Computed values

r2SCAN+U gives BaSr₃Co₄O₁₂ (Pmm2) a largest atomic moment of 0.96 μB, a magnetisation of 0.00 T and a lead of parallel spins over the best other order of -1 meV per magnetic atom. r²SCAN predicts that Eu₂Nb₂O₇ (Fd3̄m) has a largest atomic moment of 6.43 μB, a magnetisation of 1.10 T, a size of the spin polarisation at Fermi level of 100 % and a lead of parallel spins over the best other order of 20 meV per magnetic atom. r2SCAN+U predicts that Fe₃OsO₈ (P3̄m1) has a largest atomic moment of 3.86 μB, a magnetisation of 1.27 T, a size of the spin polarisation at Fermi level of 98 % and a lead of parallel spins over the best other order of 12 meV per magnetic atom. r2SCAN+U gives Tl3NiF5 (P4/mmm) a largest atomic moment of 1.74 μB, a magnetisation of 0.00 T and a lead of parallel spins over the best other order of -47 meV per magnetic atom.